{"formula": "alpha-quartz silicon(IV) oxide", "case": "C substitutional on O adjacent to a B substitutional on Si, charge 0, spin 1/2, about C1 symmetry, nucleus: O with 1 B at 1.36 Å and 1 Si at 1.62 Å, 2.55 Å from the atom with the most spin", "xc": "HSE", "¹⁷O HFC principal value A_ii (lowest in magnitude) [MHz]": -4.91, "¹⁷O principal hyperfine coupling constant (middle by magnitude) [MHz]": -5.22, "largest-magnitude principal value of the ¹⁷O hyperfine tensor [MHz]": -15.4, "A_iso^core(¹⁷O) [MHz]": 2.50}